Crystal & Symmetry & System & Functional & Remark & Result \\
\hline
hexagonal Ru$_7$Ir & P$\bar{6}$m2, hexagonal & - & PET-OMAD-S (machine-learned potential) & - & bulk modulus 333 GPa \\
NaRuF6 & R-3 & +0.5% biaxial strain in the (0001) plane & HSE & doubtful: it relaxed to a cell whose proportions differ from the given one's by over 8% & net magnetic moment 0.4 μB per atom \\
Rb2LiAlH6 & P-3m1 & - & GGA-PBEsol & - & mean electronic relative permittivity 3.290; long-wavelength refractive index (mean over directions) 1.814; birefringence (extraordinary less ordinary index) 0.042 \\
rhombohedral Ba$_2$Cu$_3$ & R$\bar{3}$m, rhombohedral & - & r²SCAN & - & resistivity from phonons at 300 K (along c) 35.24 μΩ cm; electron-phonon coupling constant λ 0.355; electrons' mean free path at 300 K 6.303 nm \\
rhombohedral Sc$_2$Co$_3$Ga & R$\bar{3}$m, rhombohedral & +0.5% uniaxial strain along [1-100] & r²SCAN & - & mean transverse strain -0.144 % \\
orthorhombic Zn$_2$ZrO$_4$ & Imma, orthorhombic & - & HSE & - & calculated smallest direct gap 4.350 eV \\
InGa2Al3P6 & P-4m2 & at 0.5 GPa & HSE & - & calculated smallest direct gap 2.326 eV \\
tetragonal ordered Sn$_{0.5}$Ge$_{0.5}$O & P4mm, tetragonal & -3% biaxial strain in the (001) plane & HSE12 & - & calculated band gap 1.2 eV \\
KNaCdTe2 & I-4m2 & - & GGA-PBEsol & - & calculated band gap 0.9 eV \\
rhombohedral YZnPS & R$\bar{3}$m, rhombohedral & - & LDA & - & volume 20 Å³ per atom \\
LiScNiSi & F-43m & - & r²SCAN & - & formation energy -0.7 eV per atom \\
cubic TiMn$_2$Ga & Fm$\bar{3}$m, cubic & - & r²SCAN+rVV10 & doubtful & formation energy -0.3 eV per atom \\